DFT results

Calculations on a substitutional Cu dopant (Cu_Pd) in face-centered cubic Pd (1/27 substitution) with DFT-PBEsol yield a substitution energy E_sub of -0.29 eV.

With r2SCAN+rVV10, we obtain for a 2D slab of monoclinic titanium tin molybdenum selenide (Ti2Sn2MoSe10) in C2 (layer count 1) an E_vac − EF of 5.66 eV.

Calculations on spinel MnO4Rh2 with r2SCANh yield a calculated maximum gap around the Fermi energy of 2.204 eV, a calculated energy gap between occupied and unoccupied states of 2.204 eV and a maximum site-projected spin moment of 4.458 μB.

Calculations on a (001) film of WSi2 (about 8 Å thick) with DFT-PBEsol yield an E_vac − EF of 4.54 eV.

With DFT-PBE, we obtain for Ti at the Ga position (Ti_Ga) (site 1 of 2) in rhombohedral gallium aluminum indium oxide (Ga2AlInO6) in R3 (1/8 substitution) (remark: doubtful: the moment doesn't fit the electron count, so bands are partly filled on this k-mesh) a calculated maximum gap around the Fermi energy of 2.490 eV and a calculated energy gap between occupied and unoccupied states of 0.000 eV.

With DFT-PBE, we obtain for triclinic GaInO18P6 in P1 a ΔHf of -2.09 eV/atom.

Calculations on a neutral In vacancy (site 5 of 5) in In5BN4P2 in P3m1 (36-atom cell) with DFT-PBEsol yield a mean outward relaxation of the nearest neighbours around the defect of 0.166 Å and a maximum displacement of a host atom from its unrelaxed position of 0.170 Å.

Calculations on tetragonal GeHfO8Si2 in I-4m2 with DFT-PBEsol yield a reciprocal of the direction-averaged inverse hole effective mass of 2.066 m_0.